First-principles data

crystal  system  method  remark  electron affinity (EA) at the higher-vacuum-level face [eV]  electron affinity (EA) on the lower-vacuum-level side [eV]  computed band-gap energy (counting any surface states) [eV]
a free-standing (110) film of 8 cation layers cut from monoclinic (P21/c) Hf0.5Zr0.5O2  Hf and Zr in alternate planes, with 1 NH3 taken up on each face per 38 Å² cell  one-shot HSE06 on r2SCAN+rVV10 orbitals and geometries  not checked against measurements; the lowest empty level may be a vacuum state; sensitive to the arrangement of H; the k-mesh can miss a band edge  0.70  0.53  4.87